r²SCAN+rVV10 predicts that InHgP$_{2}$ (I$\bar{4}$2m, #121) has a net magnetic moment of 0.0 μB per atom.